First-principles data

| Formula | Symmetry | System | Method | Result |
|---|---|---|---|---|
| CaZrN₂ | R-3m, No. 166 | - | G0W0 with spin-orbit coupling | calculated energy gap 1.47 eV |
| orthorhombic rubidium molybdate | Pnma, No. 62 | - | Meep, on r2SCAN+U with the gap of HSE06 | wire-grid PER at 193 nm 32.6 dB; WGP transmission T (λ = 193 nm) 23 % |
| Sr₂Ca(BO₃)₂ | C2/c, No. 15 | wavelength: 213, thickness: 1000, diameter: 30, bias: 2, gap: HSE06, bands: semilocal | a photodiode's simulation (drift-diffusion, with HSE06's gap and AMSET on r2SCAN's bands) | QE at 213 nm 0.00 %; bandwidth-efficiency product 0.00 GHz |
| Ca₂MnTiO₆ | P2₁/c, No. 14 | - | HSE06 | calculated energy gap 3.20 eV |
| TiNb₃Al₂C₂ | P3m1, No. 156 | - | r²SCAN | E_f -0.66 eV per atom |
| In₂GeTe | I-42d, No. 122 | - | r2SCAN+rVV10 | atomic volume 32.2 Å^3/atom |
| Zr₃RuO | Cmcm, No. 63 | - | r²SCAN | hyperbolic bandwidth 0.00 eV; chroma C* 2; lightness L* 77; CIELAB a* 0.00; b* color value (+ yellow, − blue) 2; minimum plasma energy over polarizations 2.77 eV |
| MgIr2 | P63/mmc | (11-22) surface | r²SCAN | vacuum work function 4.57 eV |
| V₃Fe₃C | Fd-3m, No. 227 | - | r²SCAN | magnetization M 0.66 μB/atom |
| strontium zinc tantalate (Sr₃ZnTa₂O₉) | P-3m1, No. 164 | - | TASK | calculated Eg^dir − Eg (TASK) 0.30 eV |
| Mn4FeGa | C2/m | - | r²SCAN | density ρ 7.17 g/cm^3; signed distance to the hull of all other phases (positive above) 4 meV atom⁻¹; cohesive energy of the solid 3.51 eV per atom; total DOS at the Fermi energy 0.40 per eV per atom |
| O'3-sodium nickelate | C2/m, No. 12 | - | HSE06 | E_f -1.35 eV per atom |